An In atom (neighbours O at 2.05, 2.11, 2.12, 2.12 and 2.32 Å; nearest metal Zn at 3.23 Å; 2.29 Å from the defect) at an O vacancy (charge +1; the missing O was bonded to 3 In and 1 Ga; nearest metals In at 2.1 Å, In at 2.3 Å, Ga at 2.7 Å, In at 2.8 Å and In at 3.6 Å) in amorphous InGaZnO4 cooled from the melt at 270 K/ps was studied in r2SCAN meta-GGA (remark: a learned potential made the glass; it may ionize in a larger cell; this form is never the stable one in HSE06), where its Ns↑ − Ns↓ in the atom's PAW sphere equals 0.004 electrons, its on-site p spin magnetisation within the PAW radius equals 0.003 electrons and its d-projected spin population within the atomic PAW sphere equals 0.002 electrons.